NaNp2F8 (space group C2/m)
functional: r2SCAN+U
resistivity times mean free path along worst axis: 476 ×10⁻¹⁶ Ω m²
spin polarisation of current: 100 %